Within HSE06+D3(BJ), ordered Zr0.75Ti0.25S2 [R-3m, rhombohedral] (at 2 GPa) is found to have a calculated direct gap Eg,dir of 0.982 eV.